First-principles data

Crystal & System & Functional & Remark & A$_{iso}$(³³S) [MHz] & Uniaxial hyperfine constant (A∥ − a)/2 of sulfur-33 [MHz] \\
\hline
2H-AlN & sulfur-germanium pair (S$_{N}$–Ge$_{Al}$), charge -1, spin 1/2, about Cs symmetry, nucleus: S with 3 Al at 2.18 to 2.20 Å and 1 Ge at 2.52 Å, part of the defect, 2.52 Å from the atom with the most spin & DD-PBE0 on HSE06 geometries & the isotropic part lacks core polarization & 88.3 & 5.77 \\
alpha-quartz SiO$_{2}$ & sulfur-carbon pair (S$_{O}$–C$_{Si}$), charge -1, spin 1/2, about C1 symmetry, nucleus: S with 1 Si at 1.97 Å, part of the defect, 3.05 Å from the atom with the most spin & HSE06 & a lower, rearranged state exists; the isotropic part lacks core polarization & 7.46 & 0.53 \\